Calculated properties

* Sr5V3O12Cl (space group P63/m): r²SCAN shifted to the HSE06 gap n∞ 1.88, electronic dielectric constant 3.52, refractive index at 589 nm 1.91, long-wavelength birefringence 0.003, birefringence at a wavelength of 589 nm 0.002, Abbe coefficient 34
* Fe6O7F5 (space group C2): r²SCAN+U shifted to the HSE06 gap n∞ 2.26, electronic dielectric constant 5.09, refractive index at 589 nm 2.94, long-wavelength birefringence 0.475, birefringence at a wavelength of 589 nm 1.432, photon energy at which the direct absorption coefficient reaches 1 μm⁻¹ 2.16 eV